First-principles data

Formula & Symmetry & Theory & Average Bader charge of Ni [e] & Average Bader charge of Pd [e] & Average Bader charge of Cu [e] & Average Bader charge of Ga [e] \\
\hline
NiPdCuGa & F-43m & DFT (r2SCAN) & -0.09 & -0.55 & 0.13 & 0.51 \\